1. β-Si3N4(10-10) surface with 4.5 NH2/nm² and 4.5 NH/nm², reaction NH2* + H2S → SH* + NH3 (surface group's replacement), 1.32 nm² slab cell: r2SCAN+rVV10 (remark: not checked against measurements) adsorption energy before reaction (negative if bound) -0.44 eV, reaction energy (from the separated reactants to the separated products) 0.21 eV, reaction energy (from the separated reactants to the separated products, at the best site found) 0.07 eV, reaction energy (from the separated reactants to the adsorbed products, before desorption) -0.20 eV, desorption energy of the gaseous product 0.42 eV
2. β-Ga2O3, platinum at the gallium position (Pt_Ga), 6-fold O-coordinated Ga site, mean distance 2.00 Å, total magnetic moment 0 μB for q = +1 and 1 μB for q = 0: DFT (r2SCAN) mass-weighted displacement ΔQ between the charge states (+1/0) 2.24 amu^½ Å, largest displacement of an atom between the charge states (+1/0) 0.28 Å
3. gaseous Rh(MeCp): r2SCAN-D4//ωB97X-D3(BJ) (remark: the singlet is spin-contaminated, so the true gap may be twice this) energy of the singlet relative to the triplet 23.5 kJ/mol
4. Sc in place of Al paired with a vacancy of N at the 180° domain wall on (21-30) in wurtzite AlN, an IDB* with a kink every 2½ cells, whose step moves those kinks, charge +1, defect at (0.333, 0.667, 0) and (0.667, 0.333, 0) of the non-polar parent's cell, one defect per 82 Å² of wall: LDA on r2SCAN+rVV10 geometries (remark: not checked against measurements) barrier for the same area of wall without the defect 0.976 eV
5. the reaction MoO(NH2)Cl3* → MoO(NH)Cl3* + H* on Mo/N-terminated β-Mo2N(001): harmonic transition-state theory on r2SCAN+rVV10//rev-vdW-DF2 (remark: the same calculation in rev-vdW-DF2 missed its lab check on barriers) log10 of the forward rate constant in s⁻¹ (200 °C) -2.7, log10 of the forward rate constant in s⁻¹ (300 °C) 0.1, log10 of the forward rate constant in s⁻¹ (400 °C) 2.1, log10 of the backward rate constant in s⁻¹ (300 °C, per site at unit coverages) 0.6
6. an O vacancy near the interface of amorphous SiO2 on amorphous InGaZnO4, 1.3 Å into the amorphous SiO2 from interface 2, total charge +1, reaction: among the atoms of Si-H-Si, a step that breaks In-O, Zn-O, Zn-O, O-Si and Si-H and forms In-O, Zn-O, Si-Si and O-H: DFT (r2SCAN) (remark: one path at one site in one model; a more direct path may be much lower; not checked against measurements) forward barrier 4.49 eV
7. fluorite-type CoSi2 (Fm-3m, cubic), palladium at the cobalt position (Pd_Co): DFT (PBEsol) (remark: not checked against measurements) relaxation volume 8.1 Å³, slope of the formation energy with tensile biaxial strain in the (001) plane -77 meV/%, slope of the formation energy with tensile strain under uniaxial stress along [100] -24 meV/%
8. Si(110), with one H on each top Si atom, band of the symmetric Mo-O stretch of O bonded to Mo (one mode per cell) at the reacting site after the step Si-H* + MoO2Cl2 → Si-MoO2Cl* + HCl, 1.3 nm² cell: r2SCAN+rVV10 (remark: not checked against measurements; this method's intensities are noisy on Si and Ge, and weak ones by twofold or more; the product may have lower forms) infrared intensity (per cell, field normal to the surface) 14 km/mol
9. a-In–Ga–Zn–O with cation ratio In:Ga:Zn = 1:1:2, In atom (bonded to 5 O at 2.06 to 2.27 Å), pristine, quenched model 2: r2SCAN with semicore states (remark: such values missed their lab check, which had only other elements; a learned potential made the glass) quadrupole coupling C_Q of ¹¹⁵In -176 MHz
10. CNH* dissociation into NH* and C* on the Al-terminated RuAl(100) surface: RPBE//rev-vdW-DF2 activation barrier from the adsorbed reactant 1.23 eV
11. short-circuited Ru(0001)/ZrO2(111)/Ru(0001) capacitor with a polar Pca2_1 film, 6 cation planes thick, hcp Ru strained to fit the film, abrupt single-domain model, polarization counted from cubic fluorite, polarized from bottom to top, with one O vacancy in the outermost layer at the bottom interface, one per 46 Å², neutral cell, planes counted from the interface that the polarization points away from: r2SCAN+rVV10 (remark: not checked against measurements) density of states at the Fermi level in cation plane 1 0.11 per eV per cation, density of states at the Fermi level in cation plane 2 0.0059 per eV per cation, density of states at the Fermi level in cation plane 3 0.00031 per eV per cation, density of states at the Fermi level in cation plane 4 0.00035 per eV per cation, density of states at the Fermi level in cation plane 5 0.0059 per eV per cation, density of states at the Fermi level in cation plane 6 0.12 per eV per cation
12. planar-constrained hexagonal h-Al0.75Sc0.25N with 16.7% of the cations replaced by Y, εxx = εyy = -1% referred to the wurtzite phase's (0001) plane, one SQS realization, Al28Sc12Y8N48: DFT-LDA (remark: not checked against measurements) lattice constant a 3.301 Å, lattice constant c 4.556 Å